First-principles data

compound & space group & system & method & remark & result & experiment \\
\hline
CoNi2 & I4/mmm & - & r2SCAN & - & σ_abs/V for a small spherical nanoparticle in water at λ = 400–700 nm 13 μm²/μm³; σ_abs/V for a small spherical nanoparticle in water at λ = 700–1350 nm 3.7 μm²/μm³ & - \\
CoSeO₄·5H₂O & P1̄ & - & r2SCAN+U+rVV10 & - & energy above the hull (EAH) 0.0 meV atom⁻¹; D_calc 2.63 g/cm³ & density = 2.512 g/cm³ (triclinic) \\
KSrNpO₄ & I4mm & - & r2SCAN & - & μ0M 0.19 T & - \\
rock-salt zirconium monocarbide & Fm3̄m & - & r2SCAN & - & shear modulus G 172 GPa; elastic modulus (E) 413 GPa; Poisson ratio (ν) 0.20; D_calc 6.56 g/cm³; bulk modulus under hydrostatic loading 231 GPa; AU 0.01 & shear modulus = 162 GPa (298 K), Young's modulus = 400 GPa (B1), Poisson's ratio = 0.196, density = 6.7 g/cm³ (ceramic, bulk density), bulk modulus = 223.1 GPa \\
CsInCl₄ & I4₁/a & - & r2SCAN+rVV10 & - & energy above the hull (EAH) 64 meV atom⁻¹; cohesive energy 3.22 eV atom⁻¹; D_calc 3.12 g/cm³ & - \\
CoNi₂InN & P4/mmm & - & r2SCAN & - & C11 283 GPa; C12 156 GPa; C13 140 GPa; C33 356 GPa; C44 65.9 GPa; C66 58.0 GPa & - \\
ordered Ta₂Sn₀.₅Ge₀.₅C & P6̄m2 & - & r2SCAN & - & ε1 at 633 nm -0.91; dielectric loss factor ε″ at 633 nm wavelength 19 & - \\
TiSn₄O₁₀ & P1̄ & 119Sn Mössbauer spectroscopy & r2SCAN & - & site-averaged isomer shift δIS (CaSnO₃ or SnO₂ reference) 0.05 mm/s & - \\
CaAgIn5 & P4/mmm & - & r2SCAN & - & heat of formation -0.3 eV atom⁻¹ & - \\
Ni₂InSnO₆ & R3 & - & HSE06 & - & largest sphere-integrated Ni moment magnitude 1.52 μ_B & - \\
IrWSe₄ & Cm & - & r2SCAN+rVV10 shifted to the HSE06 gap & - & computed onset–gap separation (E_onset − E_gap) 0.08 eV; E_onset (direct absorption, α = 10/μm) 1.38 eV; 589 nm absorption coefficient due to k-conserving transitions 14 per μm; maximum theoretical PV efficiency for a 0.5-micrometer-thick absorber (direct absorption only) 30.5 % & - \\
C₂₃H₃₀O₉ & P1 & - & r2SCAN+rVV10 shifted to the HSE06 gap & - & E_onset (direct absorption, α = 1/μm) 5.02 eV; computed onset–gap separation (E_onset − E_gap) 0.03 eV; E_onset (direct absorption, α = 10/μm) 5.02 eV; 589 nm absorption coefficient due to k-conserving transitions 0.00 per μm; maximum theoretical PV efficiency for a 0.5-micrometer-thick absorber (direct absorption only) 0.0 % & - \\
Ta₂Ni₃Si & R3̄m & - & r2SCAN & - & ħω_p 3.62 eV; root mean square (RMS) electron velocity on the Fermi surface 3.68 ×10⁵ m/s; ρλ 14.7 ×10⁻¹⁶ Ω m²; lowest plasma frequency ωp 3.37 eV; ħω_p (max) 4.07 eV; product of resistivity and electron mean free path along the most favourable axis 11.8 ×10⁻¹⁶ Ω m² & - \\
Sc₆Co₅Al₇ & P6₃/mcm & - & r2SCAN & - & magnetization M 0.0 μB/atom & - \\
C₁₆H₁₃BrO₂ & P2₁ & - & r2SCAN+rVV10 shifted to the HSE06 gap & - & computed onset–gap separation (E_onset − E_gap) 0.10 eV; E_onset (direct absorption, α = 10/μm) 3.46 eV; 589 nm absorption coefficient due to k-conserving transitions 0.00 per μm; maximum theoretical PV efficiency for a 0.5-micrometer-thick absorber (direct absorption only) 1.4 % & - \\
CsSm₂Ag₃Te₅ & Cmcm & - & HSE06 & 4f levels left out & computed lowest direct bandgap 1.72 eV; computed fundamental gap including spin–orbit effects 1.37 eV; computed min. direct gap (incl. SOC) 1.53 eV & - \\